DFT results

Within detailed balance with unit sticking on optB88-vdW//rev-vdW-DF2, CH3 on Al-terminated θ-CuAl2(001) (remark: the same calculation in rev-vdW-DF2 missed its lab check on binding energies) is found to have a base-10 logarithm of the desorption rate constant in s⁻¹ at 200 °C of -7.8, a base-10 logarithm of the desorption rate constant in s⁻¹ at 300 °C of -3.8 and a base-10 logarithm of the desorption rate constant in s⁻¹ at 400 °C of -1.0.
Li replacing Al in alpha-alumina (space group R-3c) was studied in DD-RSH-CAM, where its highest stable defect charge state equals 2 e and its lowest thermodynamically stable charge state equals -2 e.
the wet-etch reaction in which aqueous H3O⁺ hydrolyzes the Si-O bond of Si(OH)3-OPO(OH)2 (a molecular model of phosphosilicate glass) (3 further explicit waters, etchant at 1 mol/L, associative path) was studied in PBE0-D3(BJ)/SMD//B3LYP-D4 (remark: this method missed its lab check; in ωB97M-V/SMD it lies below a neighboring minimum, so is no barrier from that side; probably too high, as the hydronium must stay beside the bond), where its ΔG_TS1 relative to the sum of the isolated reactants (Si–O bond making, T = 25 °C) equals 37.0 kJ/mol, its ΔG of TS2 vs. separated reactants (H transfer, 25 °C) equals 43.5 kJ/mol and its Gibbs free energy of TS3 (Si-O bond cleavage) relative to the separated reactants at 25 °C equals 51.2 kJ/mol.
The reaction SiHCl3(g) → SiCl3* + H* (dissociative adsorption) at neighbouring atoms of two dimers in one row (bare Ge and bare Ge) on clean (001) surface of silicon with 2×1 periodicity (2.36 nm² cell) was studied in r2SCAN+rVV10, where its ΔZPE‡ (transition state minus adsorbed state) equals -0.06 eV, its ZPE correction to the transition state energy, referenced to the separated reactants equals -0.06 eV and its zero-point vibrational energy (ZPVE) correction to the adsorption energy of the reactant before it reacts equals 0.01 eV.
the dissociative attachment process e + GeFCl3 → F⁻ + GeCl3 in the gas phase was studied in ωB97M-V//ωB97X-D3(BJ) (remark: not checked against measurements), where its thermochemical threshold at 0 K equals 1.73 eV.
Within PBE0-D3(BJ)//ωB97X-D3(BJ), the gas-phase ion-pair formation e⁻ + Rh(thd)(CO) → Rh(thd)⁻ + CO⁺ + e⁻ (thd: 2,2,6,6-tetramethyl-3,5-heptanedionato) (remark: not checked against measurements; a ground state's spin is unsure) is found to have a thermochemical threshold at 0 K of 15.68 eV.
Within RPBE//rev-vdW-DF2, the reaction Ti(CH3CH(CH3)O)4(g) + 9/4 [Al(CH3)2Cl]2(g) → Al3Ti(s) + 3/2 AlCl3(g) + 4 CH3C(CH3)O(g) + 3 CH3CCH(g) + 19/2 H2(g) (remark: this method missed its lab check, putting depositions too far uphill) is found to have a reaction energy (electronic) of 15.94 eV, a ΔrG at 200 °C, pi = 1 bar for every gas of 4.53 eV, a ΔrG at 300 °C, pi = 1 bar for every gas of 2.60 eV and a ΔrG at 400 °C, pi = 1 bar for every gas of 0.67 eV.
Within HSE06 on r2SCAN+rVV10 geometries, NdLuO3 ilmenite (stress-free) (remark: not checked against measurements; the ilmenite-type cell's phonons weren't tested) is found to have a ΔE vs. perovskite of 199.2 meV per formula unit.
Within r²SCAN, Cu (copper) (space group Fm-3m) (under a constant hydrostatic pressure of 4 GPa, in shear on (111) along [11-2], other stresses relaxed, stress and strain counted from the hydrostatic state) is found to have a length of the most stretched Cu–Cu bond at 14% shear strain of 2.657 Å, a length of the most stretched Cu–Cu bond at 15.8% shear strain of 2.676 Å and a length of the most stretched Cu–Cu bond at 17.5% shear strain of 2.695 Å.
Within r2SCAN+rVV10, acetic acid adsorbed on bare β-Ga2O3(010) (coverage 0.73 per nm², intact) (remark: the surface is metastable, as it has a lower form; at best metastable, as a reacted form is lower in r2SCAN+rVV10; a bond of the surface opens) is found to have an E_ads (negative for stable adsorption) of -2.15 eV.
thermal ALD of Ir on Ir(111) from Ir(C2H4)2Cp, then O2, then NH3 (doses: 10 Pa for 2 s then 100 Pa for 10 s then 100 Pa for 10 s, with 5 s purges) was studied in a mean-field microkinetic model on rev-vdW-DF2 (worse than guessing on published processes) (remark: this model missed its lab check; the model has no sink for the precursor's carbon, so any that stays limits growth; self-limited growth), where its net per-cycle Ir growth at 300 °C equals 1.8 atoms/nm².
Within transition-state theory with Eckart tunneling on ωB97M-V//ωB97X-D3(BJ), the gas-phase addition MoO2F2 + H2 → Mo(OH)2F2 (remark: not checked against measurements; needs a change of spin, so may be far slower; may be far slower at low pressure; a path in another spin may be far faster) is found to have a base-10 logarithm of the high-pressure-limit probability of reaction per collision on the singlet potential energy surface at 100 °C of -30.9, a base-10 logarithm of the high-pressure-limit probability of reaction per collision on the singlet potential energy surface at 200 °C of -25.9, a base-10 logarithm of the high-pressure-limit probability of reaction per collision on the singlet potential energy surface at 300 °C of -22.3 and a base-10 logarithm of the high-pressure-limit probability of reaction per collision on the singlet potential energy surface at 400 °C of -19.6.
H2 adsorbed on amorphous SiO2 with 4.1 OH per nm², carrying the product of O-H* + Mo(cht)(CO)3 → O-Mo(CO)3(cht·H)* (1.45 nm² cell) was studied in transition-state theory on HSE06-D3(BJ)//r2SCAN+rVV10 (remark: not checked against measurements; one patch of a glass that a learned potential made; the slab has a lower form), where its Arrhenius activation energy Ea,des for desorption of the intact molecule, T = 250 °C equals 0.07 eV, its log10 of the molecular desorption rate constant in s⁻¹ at 150 °C equals 12.5, its log10 of the molecular desorption rate constant in s⁻¹ at 250 °C equals 12.7, its log10 of the molecular desorption rate constant in s⁻¹ at 350 °C equals 12.8 and its log10 of the molecular desorption rate constant in s⁻¹ at 450 °C equals 12.8.
Al(CH3CH(CH2)CH3)(Me-amd)* → Al(Me-amd)* + CH3CH(CH2)CH3* on the Al/Sc-terminated Al3Sc(111) surface (Me-amd: N,N'-dimethylacetamidinate) was studied in harmonic transition-state theory on RPBE//rev-vdW-DF2, where its log₁₀ of the forward rate constant kf (s⁻¹) at 200 °C equals 5.1, its log₁₀ of the forward rate constant kf (s⁻¹) at 300 °C equals 6.7, its log₁₀ of the forward rate constant kf (s⁻¹) at 400 °C equals 7.9 and its log10 of the reverse rate coefficient in s⁻¹ per surface site at 300 °C, for unit coverages of the reacting species equals 11.4.
the gas-phase reaction CuCl2 → CuCl + Cl was studied in a collision-limit estimate on ωB97M-V//PBE0-D3(BJ) (remark: not checked against measurements), where its upper limit of log10 k∞ (k∞ in s⁻¹) at 200 °C equals -11.0, its upper limit of log10 k∞ (k∞ in s⁻¹) at 300 °C equals -6.3 and its upper limit of log10 k∞ (k∞ in s⁻¹) at 400 °C equals -2.9.
Within ωB97M-V/SMD//B3LYP-D4 with no outer waters, [SnF3(OH)(H2O)2] in aqueous solution (octahedral, singlet) is found to have a HOMO energy of -11.408 eV, an E_LUMO (possibly a diffuse state) of 0.045 eV, a solvation energy from a continuum solvent model of -193.8 kJ/mol and a μ of 15.12 D.
Within PBEsol, orthorhombic Pca2₁ ZrO2 ((001) film at -2% biaxial strain, single domain, axis 1 the long one and 3 along the polarization as counted from fluorite) (remark: not checked against measurements) is found to have an elastic modulus C44 of 85 GPa, an elastic modulus C55 of 96 GPa and an elastic modulus C66 of 140 GPa.
the gas-phase dissociative electron attachment e⁻ + SiH3(CH2SiMe3) → SiH2(CH2SiMe3)⁻ + H was studied in B2GP-PLYP-D3(BJ)//ωB97X-D3(BJ) (remark: not checked against measurements), where its thermochemical threshold at 0 K equals 2.64 eV.
Within transition-state theory on optB88-vdW//r2SCAN+rVV10, the reaction O-H* + Ru(EtCp)2 → O-Ru(EtCp)* + EtCpH (Ru(EtCp)2 = bis(ethylcyclopentadienyl)ruthenium) at a full inhibitor layer of pyridine (bound by pyridine + H* → C5H6N*; 1.4 per nm²) on amorphous TiO2 film surface with an areal OH density of 4.1/nm² (1.46 nm² cell, gas at 10 Pa) (remark: not checked against measurements; one patch of a glass that a learned potential made; the reference layer relaxed to a lower form; with estimated vibrations) is found to have an Arrhenius Ea of the reaction from the adsorbed state at 250 °C of 2.15 eV, a log10 of the first-order rate constant for reaction of the adsorbed species, in s⁻¹, at 250 °C of -8.0, a log10 of the back-reaction rate constant in s⁻¹ at 250 °C of 6.0, an Arrhenius activation energy of the gaseous product's desorption step, 250 °C of 0.96 eV, a log10(k_des/s⁻¹) of the gaseous product at 250 °C of 9.0 and a log10 of the reaction probability at 250 °C of -15.9.
The reaction Ti-O + H2O → Ti-OH + H-O of one molecule with one Ti-O bond in amorphous TiSi2O6 (at one 1.79 Å bond picked as typical, with the attacked Ti bonded to 4 O, and the leaving O to 1 Si and 1 Ti at an angle of 165° to the bond) was studied in r2SCAN+rVV10 (remark: a learned potential made the glass; other bonds change too; counted from a lower form of the glass), where its ZPE(pre-reaction complex) − ZPE(free molecule) − ZPE(empty glass) equals 0.12 eV.
a 6-atom Cu cluster on bare Ta-terminated θ-TaN(0001) (lowest flat-lying form) was studied in PBEsol, where its shortest Cu-Cu distance in the cluster equals 2.58 Å, its minimum distance to surface Ta atoms equals 2.44 Å, its overall charge state of the cluster from Bader charge analysis equals -2.22 e, its Hirshfeld-partitioned net spin moment on the supported cluster equals 0.0 μ_B and its adhesion energy relative to the free cluster frozen in its supported geometry (positive = bound) equals 15.20 eV.
Within CCSD(T)//ωB97X-D3(BJ), the gas-phase ion-pair formation e⁻ + SiMe2F → SiMe2⁺ + F⁻ + e⁻ (remark: not checked against measurements) is found to have a thermochemical threshold at 0 K of 9.99 eV.
Within r²SCAN, migration of the P interstitial in Ru (ruthenium) (space group P6_3/mmc) (at the highest saddle for diffusion along [001], P next to 3 Ru) is found to have a minimum P-Ru distance of 2.02 Å, a P offset from the nearest ideal Ru position of 1.56 Å and a P jump distance of 2.13 Å.
the reaction Mo(OH)N* + H* → MoN* + H2O* on Mo/N-terminated β-Mo2N(001) was studied in rev-vdW-DF2 (remark: this method missed its lab check; the program warned about an electronic state; the saddle is only one stage's, and another may be higher; DFT didn't follow the whole path), where its reaction barrier referenced to the separately adsorbed reactants equals 2.28 eV.
Within PBEsol at r2SCAN's lattice, a N–Au defect pair (N(Si)–Au(Si)) in diamond cubic silicon (space group Fd-3m) (charge -1, Cs symmetry, local vibrational mode: the 2nd highest of 2) is found to have a harmonic frequency calculated in the 64-atom host supercell with one k-point of 628 cm-1.
Within r2SCAN+rVV10, tetragonal (P4mm) PbTiO3(001) sandwiched between RuO2-terminated SrRuO3(001) electrodes under short-circuit conditions (17 cation planes thick, ending in PbO, cubic perovskite SrRuO3 strained to fit the film, abrupt single-domain model, with Sr in place of all the outermost cations at its top interface, polarized toward the top interface) (remark: not checked against measurements; carriers spilled into the film in r2SCAN+rVV10, so barriers and fields reflect a pinned band edge, not the interface; a band edge is near the Fermi level in r2SCAN+rVV10, so carriers may spill into the film in the reference capacitor) is found to have a change in electron barrier height at the top interface relative to the stoichiometric interface of -0.33 eV.
splitting of chemisorbed AlH(CH3)2Cl into adsorbed Al(CH3)2Cl and a hydrogen adatom on Al-terminated Al3Ta(110) was studied in rev-vdW-DF2 (remark: this method puts whole depositions too far uphill), where its energy of reaction with all species adsorbed separately equals 0.06 eV.
CH3CHCH3* → CH3CCH3* + H* on Co/Si-terminated CoSi(100) was studied in rev-vdW-DF2 (remark: this method missed its lab check), where its activation energy (Ea) relative to the adsorbed reactant state equals 0.49 eV.
Within r²SCAN, an O atom (bonded to 1 In and 2 Zn; 3.30 Å from the defect) at interstitial H (charge +1; as a hydroxyl; nearest metals Zn at 2.4 Å, In at 2.5 Å, In at 2.7 Å, In at 2.7 Å and Zn at 3.6 Å) in underdense amorphous InGaZnO4 of density 5.24 g/cm³ (remark: such values missed their lab check; a learned potential made the glass) is found to have a C_Q(¹⁷O) of 5.17 MHz and a quadrupolar asymmetry parameter ηQ of 0.14.
the gas-phase dissociative ionization e⁻ + AlH2(SiMe3) → AlH2⁺ + SiMe3 + 2 e⁻ was studied in B2GP-PLYP-D3(BJ)//ωB97X-D3(BJ) (remark: not checked against measurements), where its thermochemical threshold at 0 K equals 9.94 eV.
Ti(CH3CH(CH3)O)(NH3)* → Ti(NH3)* + CH3CH(CH3)O* on the N/Ti-terminated TiN(100) surface was studied in harmonic transition-state theory on RPBE//rev-vdW-DF2 (remark: a lower minimum than the products' lies just after the saddle), where its log10 of the reverse rate coefficient in s⁻¹ per surface site at 300 °C, for unit coverages of the reacting species equals 12.2.
Within r2SCAN+rVV10, bis(ethylcyclopentadienyl)ruthenium adsorbed on a full inhibitor layer of hexafluoroacetylacetone (enol) (bound by Hhfac + NH2* → C5HO2F6* + NH3; 1.7 per nm²), less one molecule per cell, on amorphous Si3N4 with 4.3 NH2 and 4.3 NH per nm² (1.16 nm² cell) (remark: not checked against measurements; one patch of a glass that a learned potential made; the slab has a lower form) is found to have a molecular adsorption energy (negative if bound) of -1.23 eV.